Computed values

## SiH2I2 adsorbed on Si-terminated MnP-type RhSi(011) (axes b < a < c) precovered with 8.2 I per nm², surface cell area 1.58 nm²
rev-vdW-DF2 results
net adsorbate charge (Bader partitioning of the electron density): 0.02 e
adsorption-induced work function shift Δφ: -0.17 eV
largest harmonic frequency of the adsorbed species: 2195 cm^-1

## SiH4* on NbSi2(10-12) (Si-terminated) with 16.9 Nb per nm² pre-adsorbed, surface cell area 1.53 nm²
rev-vdW-DF2 results
remark: the surface itself rearranges; the layer rearranges into a lower form than its reference; an adsorbed state may be short-lived; it may split as it lands; the layer is metastable
net adsorbate charge (Bader partitioning of the electron density): -1.25 e
adsorption-induced work function shift Δφ: 0.05 eV
largest harmonic frequency of the adsorbed species: 2107 cm^-1

## CoCp(CO)2 adsorbed on Si-terminated CoSi2(111) precovered with 8.1 H per nm², surface cell area 1.49 nm²
rev-vdW-DF2 results
remark: the layer has a lower arrangement that the search missed
net adsorbate charge (Bader partitioning of the electron density): -0.93 e
adsorption-induced work function shift Δφ: 0.33 eV
largest harmonic frequency of the adsorbed species: 3128 cm^-1

## InMe3 adsorbed on Ge(100)-(2×1), with one SH and one H on each dimer, and every SH on the same side of the row, adsorbed without dissociation, 0.78/nm²
r2SCAN+rVV10 results
remark: at best metastable, as a reacted form is lower in r2SCAN+rVV10
Bader net charge on the adsorbed molecule or its fragments: -0.07 e
ΔE_vac on adsorption: 0.22 eV

## atomic O adsorbed on Rh(211) precovered with 2.8 CH2CHCH2 per nm², 1.07 nm² cell
rev-vdW-DF2 results
remark: the layer rearranges into a higher form than its reference, and a lower one may exist
net adsorbate charge (Bader partitioning of the electron density): -0.76 e
adsorption-induced work function shift Δφ: 0.20 eV
largest harmonic frequency of the adsorbed species: 535 cm^-1

## H2 on Al-terminated θ-CuAl2(001) with 7.5 preadsorbed I atoms per nm², surface cell area 1.46 nm²
rev-vdW-DF2 results
remark: the surface itself rearranges; may include a further rebuilding of the surface
net adsorbate charge (Bader partitioning of the electron density): -0.01 e
adsorption-induced work function shift Δφ: 0.00 eV
largest harmonic frequency of the adsorbed species: 4271 cm^-1

## HCOOH/Ru(0001) precovered with cod at a density of 1.3 nm⁻², 1.59 nm² cell, cod: 1,5-cyclooctadiene
rev-vdW-DF2 results
net adsorbate charge (Bader partitioning of the electron density): -0.13 e
adsorption-induced work function shift Δφ: -0.22 eV
largest harmonic frequency of the adsorbed species: 2979 cm^-1

## B adatom on the Ir(111) surface with an initial B areal density of 21.3 nm⁻², surface cell area 1.03 nm²
rev-vdW-DF2 results
remark: the search may have missed a lower arrangement of the layer
net adsorbate charge (Bader partitioning of the electron density): -0.06 e
adsorption-induced work function shift Δφ: -0.09 eV
largest harmonic frequency of the adsorbed species: 900 cm^-1

## cyclohexa-1,3-diene on Mo(110) pre-covered with CO at 10.7 per nm², 1.12 nm² cell, chd: 1,3-cyclohexadiene
rev-vdW-DF2 results
net adsorbate charge (Bader partitioning of the electron density): 0.38 e
adsorption-induced work function shift Δφ: -1.18 eV
largest harmonic frequency of the adsorbed species: 3103 cm^-1

## Si2Cl6 adsorbed on Si-terminated C54-TiSi2(111) precovered with 3.3 (Cp) per nm², surface cell area 1.82 nm²
rev-vdW-DF2 results
net adsorbate charge (Bader partitioning of the electron density): -0.02 e
adsorption-induced work function shift Δφ: -0.05 eV
largest harmonic frequency of the adsorbed species: 593 cm^-1

## Al(CH3)2Cl* on Al3Ti(110) (Al-terminated) with 8.6 Br per nm² pre-adsorbed, surface cell area 1.4 nm²
rev-vdW-DF2 results
remark: the surface itself rearranges; the layer rearranges into a lower form than its reference; may include a further rebuilding of the surface
net adsorbate charge (Bader partitioning of the electron density): -0.01 e
adsorption-induced work function shift Δφ: 0.20 eV
largest harmonic frequency of the adsorbed species: 3013 cm^-1

## SiH3SiH2 adsorbed on Si-terminated tetragonal MoSi2(112) precovered with 3.6 (Cp) per nm², surface cell area 1.65 nm²
rev-vdW-DF2 results
remark: the search may have missed a lower arrangement of the layer
net adsorbate charge (Bader partitioning of the electron density): -0.02 e
adsorption-induced work function shift Δφ: 0.08 eV
largest harmonic frequency of the adsorbed species: 2238 cm^-1

## HCN/TaSi2(10-12) (Si-terminated, Si precoverage 7.9 nm⁻²), surface cell area 1.53 nm²
rev-vdW-DF2 results
net adsorbate charge (Bader partitioning of the electron density): -1.70 e
adsorption-induced work function shift Δφ: -0.08 eV
largest harmonic frequency of the adsorbed species: 2984 cm^-1

## MgCp2 adsorbed on hydroxylated β-Ga2O3(010), with 5.8 terminal OH and 5.8 bridging OH per nm², adsorbed without dissociation, 0.73/nm²
r2SCAN+rVV10 results
remark: partly dissociated, with a bond stretched by over 18%
Bader net charge on the adsorbed molecule or its fragments: 0.21 e
ΔE_vac on adsorption: 0.92 eV

## NH2 adsorbed on GaN(10-10), with one NH2 on each top Ga and one H on each top N, adsorbed without dissociation, 1.01/nm²
r2SCAN+rVV10 results
Bader net charge on the adsorbed molecule or its fragments: -0.10 e
ΔE_vac on adsorption: -0.15 eV
unsigned net spin moment of the adsorbate by Hirshfeld population analysis: 0.84 μB

## Ni(dmap) adsorbed on Al-terminated NiAl(100), dmap: 1-dimethylamino-2-propoxide
rev-vdW-DF2 results
net adsorbate charge (Bader partitioning of the electron density): -2.35 e
work function change upon adsorption at one adsorbate per 1.0 nm²: -1.23 eV
largest harmonic frequency of the adsorbed species: 3047 cm^-1

## O3 on a GaAs(110) slab terminated by one OH per top Ga atom and one H per top As atom, adsorbed without dissociation, 0.74/nm²
r2SCAN+rVV10 results
remark: the surface is metastable, as it has a lower form; at best metastable, as a reacted form is lower in r2SCAN+rVV10; a bond of the surface opens
Bader net charge on the adsorbed molecule or its fragments: -1.35 e
ΔE_vac on adsorption: 0.37 eV

## AlEt3 adsorbed on bare wurtzite ZnO(10-10), adsorbed without dissociation, 0.75/nm²
r2SCAN+rVV10 results
Bader net charge on the adsorbed molecule or its fragments: 0.30 e
ΔE_vac on adsorption: -0.38 eV

## SiH2Cl on iPr-dad-precovered Ni/Si-terminated NiSi(111) (0.6 iPr-dad/nm²), 1.54 nm² cell, iPr-dad: 1,4-diisopropyl-1,4-diazabutadiene
rev-vdW-DF2 results
net adsorbate charge (Bader partitioning of the electron density): -0.19 e
adsorption-induced work function shift Δφ: 0.21 eV
largest harmonic frequency of the adsorbed species: 2131 cm^-1

## SiH(NMe2)3 adsorbed on bare β-Si3N4(0001), coverage 0.67 per nm², intact
r2SCAN+rVV10 results
remark: the surface is metastable, as it has a lower form; at best metastable, as a reacted form is lower in r2SCAN+rVV10
Bader net charge on the adsorbed molecule or its fragments: 0.00 e
ΔE_vac on adsorption: -1.55 eV

## WCl5 on unpassivated InP(110), adsorbed without dissociation, 0.68/nm²
r2SCAN+rVV10 results
Bader net charge on the adsorbed molecule or its fragments: -0.70 e
ΔE_vac on adsorption: 0.54 eV
unsigned net spin moment of the adsorbate by Hirshfeld population analysis: 1.12 μB

## atomic H adsorbed on Ru/Si-terminated CsCl-type RuSi(110) precovered with 8.2 CH3 per nm², 0.97 nm² cell
rev-vdW-DF2 results
remark: the surface itself rearranges
net adsorbate charge (Bader partitioning of the electron density): -0.15 e
adsorption-induced work function shift Δφ: 0.10 eV
largest harmonic frequency of the adsorbed species: 1994 cm^-1

## atomic N adsorbed on Al/Cu-terminated η2-CuAl(001) (axes b < c < a)
rev-vdW-DF2 results
net adsorbate charge (Bader partitioning of the electron density): -1.95 e
work function change upon adsorption at one adsorbate per 1.23 nm²: 0.12 eV
largest harmonic frequency of the adsorbed species: 725 cm^-1

## Co(acac)3 adsorbed on Co/Si-terminated CoSi(100) precovered with 10.2 H per nm², 1.56 nm² cell, acac: acetylacetonate
rev-vdW-DF2 results
net adsorbate charge (Bader partitioning of the electron density): 0.03 e
adsorption-induced work function shift Δφ: -0.45 eV
largest harmonic frequency of the adsorbed species: 3116 cm^-1